Calculated properties

compound  method  remark  result
a single Mo adatom on W(110) with Cu in a quarter of its top layer  PBEsol  not checked against measurements; the added element's arrangement is assumed  lowest-barrier direction's hop activation energy 1.020 eV; barrier for replacement of a surface-layer atom by the adatom (exchange process) 1.004 eV
Mo adatom on Mo(100)  r2SCAN+rVV10  this method missed its lab check on barriers; the search for paths was incomplete; a lower route may have been missed; a saddle lies slightly off the traced path; probably depends on the cell's size; the slab's magnetism may be an artefact  lowest-barrier direction's hop activation energy 1.914 eV; barrier for replacement of a surface-layer atom by the adatom (exchange process) 1.541 eV
isolated Ru adatom on a pseudomorphic Ni monolayer on Cu(100)  r2SCAN+rVV10  not checked against measurements; the adatom is metastable, as it's lower once it enters or rearranges the surface; the added element's arrangement is assumed  lowest-barrier direction's hop activation energy 0.991 eV; barrier for replacement of a surface-layer atom by the adatom (exchange process) 0.709 eV
isolated Mo adatom on 2 ML of pseudomorphic Re on Ru(0001)  RPBE  not checked against measurements; the added element's arrangement is assumed  lowest-barrier direction's hop activation energy 0.344 eV
single Mo adatom on the Co_0.75Bi_0.25 top layer of Co(0001)  RPBE  not checked against measurements; the adatom is metastable, as it's lower once it enters or rearranges the surface; the added element's arrangement is assumed  lowest-barrier direction's hop activation energy 0.676 eV; barrier for replacement of a surface-layer atom by the adatom (exchange process) 0.294 eV
a single Ru adatom on Ta(110) with Bi in a quarter of its top layer  PBEsol  not checked against measurements; the adatom is metastable, as it's lower once it enters or rearranges the surface; it may sink or react before it hops; probably depends on the cell's size; the added element's arrangement is assumed  lowest-barrier direction's hop activation energy 1.389 eV; activation energy for adatom hopping in the second easiest direction 1.389 eV; barrier for replacement of a surface-layer atom by the adatom (exchange process) 1.343 eV
single Ir adatom on a pseudomorphic Pt overlayer two atomic layers thick on Ir(111)  PBEsol  not checked against measurements; functionals disagree on its spin; the added element's arrangement is assumed  lowest-barrier direction's hop activation energy 0.243 eV
a single Cu adatom on Rh(111) under 1.5% of biaxial tension  r2SCAN+rVV10  not checked against measurements; the slab's magnetism may be an artefact  lowest-barrier direction's hop activation energy 0.124 eV